Calculated properties

Formula	Space group	Case	Theory	Remark	Result
Ir3Cu	Pmmm, orthorhombic	-	optB88-vdW	-	calculated band gap 0.0 eV
CaBiO2I	I4mm, tetragonal	-	SOGGA11	without LO-TO splitting	highest zone-center phonon 430 cm⁻¹
Hf4AsGaN2	P-6m2, hexagonal	-	HSE06 hybrid DFT	-	density of states within about 0.2 eV of the Fermi level 0.283 states/eV per atom
Y2Cu2GeSn	P-6m2, hexagonal	-	r2SCAN meta-GGA	-	bulk modulus 87 GPa
Sn3Ge3S3TeSe2	Cm, monoclinic	-	r2SCAN meta-GGA	-	density 5.149 g/cm³; mean distance to the nearest neighbour 2.661 Å; lattice constant a 6.965 Å; lattice constant b 12.09 Å; lattice constant c 7.686 Å; β of the conventional cell 107.8 °
YTiO	P4/nmm, tetragonal	-	GGA-PBEsol	-	lowest optical phonon at the zone centre (negative if imaginary) 126.6 cm⁻¹
Ca4LaYN4	P2/m	-	HSE06 hybrid DFT	-	volume 21 Å³ per atom
zinc germanium nitride (ZnGeN2)	R-3m, rhombohedral	-	PET-OMAD-S+D3(BJ) (machine-learned potential)	-	bulk modulus 218 GPa
MgYInCu	F-43m, cubic	constrained to the MgYAgCu lattice	GGA-PBEsol	-	density of states within about 0.2 eV of the Fermi level 0.337 states/eV per atom; mean Fermi velocity 7.580 10⁵ m/s; Drude plasma energy (mean over directions) 5.320 eV; resistivity times mean free path, ρλ (mean over directions) 13.97 10⁻¹⁶ Ω m²
Sr4SbPBr2	I-4m2	-	DFT-LDA	-	formation energy -1.7 eV per atom
gold(I) chloride (AuCl)	I41/amd, tetragonal	-	GGA-PBEsol	without LO-TO splitting	highest zone-center phonon 334 cm⁻¹
AgGePSe	R3m, rhombohedral	-	r2SCAN meta-GGA	-	formation energy -0.1 eV per atom
BeCd3Te4	R3m, rhombohedral	-	GGA-PBEsol	doubtful	mean electronic relative permittivity 8.556; long-wavelength refractive index (mean over directions) 2.925
TiIr5P	P4/mmm	-	GGA-PBEsol	-	bulk modulus 312 GPa
NaSr2AsO	P4/mmm, tetragonal	-	GGA-PBEsol	-	lowest optical phonon at the zone centre (negative if imaginary) 59.79 cm⁻¹
K2OsO2Br4	I4/mmm, tetragonal	-	DFT-LDA	-	formation energy -1.4 eV per atom
TiIn	Pmma, orthorhombic	-	r2SCAN meta-GGA	doubtful: the average over energy may be far from the value at the Fermi level itself, and can even change the other way	density of states within about 0.2 eV of the Fermi level 0.965 states/eV per atom
SrCu	R-3m, rhombohedral	-	GGA-PBEsol	-	volume 30 Å³ per atom
Be4IrAl	F-43m, cubic	-	GGA-PBEsol	-	bulk modulus 190 GPa
BeCd4SSe4	Imm2	-	r2SCAN meta-GGA	-	hole mass (harmonic mean over directions) 0.302 m_e
Ba2NF	R-3m, rhombohedral	(0001) in-plane biaxial strain of +1.6%	GGA-PBEsol	-	lowest optical phonon at the zone centre (negative if imaginary) -35.72 cm⁻¹
ordered Ba0.5Sr0.5O2	Cmmm, orthorhombic	(100) in-plane biaxial strain of -0.5%	r2SCAN meta-GGA	-	volume 15 Å³ per atom
IrAl5	Pmmm	+2.4% biaxial strain in the (010) plane	MS2	-	density of states within about 0.2 eV of the Fermi level 0.354 states/eV per atom
Pt2AlGaGe2	P-4m2	-	HSE06 hybrid DFT	-	calculated band gap 0.0 eV
ZrAuPdAl	F-43m	-	r2SCAN meta-GGA	-	formation energy -0.7 eV per atom
LiBiTi2O6	Pmm2	-	HSE06 hybrid DFT	-	formation energy -2.5 eV per atom
YAu2	I4/mmm, tetragonal	-	GGA-PBEsol	-	density of states within about 0.2 eV of the Fermi level 0.356 states/eV per atom; mean Fermi velocity 6.656 10⁵ m/s; shear modulus (Hill average) 42.70 GPa; Young's modulus (Hill average) 114.0 GPa; elastic constant C11 141.4 GPa; elastic constant C12 99.94 GPa
TiNb3Co4Ni2Al2	Cm, monoclinic	-	vdW-DF-cx	doubtful: it includes the strain energy of another functional's geometry	formation energy -0.3 eV per atom
SnGeSi4	P3m1, trigonal	uniaxial strain ε = +1.6% along [0001]	r2SCAN meta-GGA	-	lattice constant a 3.990 Å; lattice constant c 20.04 Å; density 3.651 g/cm³; mean distance to the nearest neighbour 2.425 Å; shortest distance from Si to its first shell of neighbours 2.365 Å; longest distance from Si to its first shell of neighbours 2.628 Å
Sr3Ca3Pt3Ag2Au	C2, monoclinic	(100) biaxial strain, ε∥ = +2.4%, ε⊥ = 0	N12	-	density of states within about 0.4 eV of the Fermi level 0.428 states/eV per atom; energy relative to the unstrained cell 9.425 meV/atom; mean in-plane stress, positive in tension 2.403 GPa
Zn4OTe3	P-43m	+3% biaxial strain in the (001) plane	r2SCAN meta-GGA	-	energy relative to the unstrained cell 9.231 meV/atom; mean in-plane stress, positive in tension 2.032 GPa
Cu3SeF2	Immm, orthorhombic	constrained to the Ag3SeF2 lattice	r2SCAN meta-GGA	-	mean distance to the nearest neighbour 2.254 Å; mean distance from the Cu site to its 6 nearest neighbours 2.601 Å